First-principles data

m-hafnium oxide, palladium at the hafnium position, charge +1, spin 1/2, about C1 symmetry, nucleus: O with 1 Pd at 1.97 Å and 3 Hf at 2.16 to 2.30 Å, 3.97 Å from the atom with the most spin
functional: HSE06
l = 1 component of the spin population in the atom's PAW sphere: -0.009 electrons

α-alumina, fluorine at the oxygen position neighboring fluorine at the oxygen position, charge +1, spin 1/2, about C2 symmetry, nucleus: O with 4 Al at 1.80 to 1.99 Å, 1.8 Å from the atom with the most spin, mean of 2 alike, the higher in isotropic coupling's size of 2 such
functional: HSE06
remark: this charge is never the stable one
l = 1 component of the spin population in the atom's PAW sphere: 0.004 electrons